DFT results

According to r2SCAN+D3(BJ), Al₃GaP₂Sb₂ (space group Amm2) (-3% uniaxial strain along [001], other dimensions held) has a hole effective mass (harmonic mean over directions) of 0.249 m0, an energy relative to the unstrained structure of 7.626 meV atom⁻¹ and an axial stress under uniaxial loading (tensile positive) of -3.386 GPa. At the DFT (r2SCAN) level, GaAlIn₂Se₆ (space group P1) (+2.25% uniaxial strain along [001], other dimensions held) (remark: doubtful) shows a hole effective mass (harmonic mean over directions) of 0.498 m0. At the rVV10 level, C₄HN₅ (space group P2₁/c) (+0.8% biaxial strain in the (010) plane) shows a hole effective mass (harmonic mean over directions) of 5.541 m0, an energy relative to the unstrained structure of 0.198 meV atom⁻¹ and a direction-averaged in-plane stress σip (positive for tension) of 0.324 GPa. According to LAK, MoBaS₄ (space group I4₁/a) has a hole effective mass (harmonic mean over directions) of 1.354 m0. According to WC, NaSe (space group Cmce) has a hole effective mass (harmonic mean over directions) of 0.914 m0. At the DFT (r2SCAN) level, Rb2SCl4 (space group I4/mmm) (remark: doubtful: two programs disagree under PBEsol) shows a hole effective mass (harmonic mean over directions) of 8.337 m0. At the DFT (PBEsol) level, KHBr₂ (space group I4/mcm) (+4.5% shear strain between [001] and [100]) (remark: doubtful) shows a hole effective mass (harmonic mean over directions) of 0.976 m0. At the r2SCAN+D3(BJ) level, Al₂TeSe (space group P6₃mc) shows a hole effective mass (harmonic mean over directions) of 0.436 m0. At the DFT (PBEsol) level, okayamalite (Ca₂B₂SiO₇) (-1% uniaxial strain along [100]) (remark: doubtful) shows a hole effective mass (harmonic mean over directions) of 4.442 m0. According to HSE06+D3, carbon dioxide (space group Pa3̄) (at 0.5 GPa) (remark: doubtful) has a hole effective mass (harmonic mean over directions) of 4.630 m0. According to LAK, Rb₂GeBr₂I₂ (space group I4/mmm) (-2% biaxial strain in the (001) plane) has a hole effective mass (harmonic mean over directions) of 0.156 m0, an energy relative to the unstrained structure of 4.713 meV atom⁻¹ and a direction-averaged in-plane stress σip (positive for tension) of -0.968 GPa. According to hybrid DFT (HSE06), LiLa2FeO6 (space group R-3) (+0.75% uniaxial strain along [0001]) (remark: not the ground state) has a hole effective mass (harmonic mean over directions) of 1.628 m0, a largest on-site spin moment of 2.715 μB, an energy relative to the unstrained structure of 0.432 meV atom⁻¹ and an axial stress under uniaxial loading (tensile positive) of 1.649 GPa. At the rev-vdW-DF2 level, P₈Se₁₁O (space group P1) (remark: doubtful) shows a hole effective mass (harmonic mean over directions) of 0.923 m0. At the DFT (r2SCAN) level, NaMg4PAs2 (space group P4/mmm) (remark: doubtful) shows a hole effective mass (harmonic mean over directions) of 0.527 m0. According to DFT (PBEsol), MgAg₂SiO₄ (space group I4̄) (at 6 GPa) has a hole effective mass (harmonic mean over directions) of 2.258 m0. According to HLE17, wolframite-type indium orthovanadate (space group P2/c) (+1% biaxial strain in the (100) plane) has a hole effective mass (harmonic mean over directions) of 1.397 m0.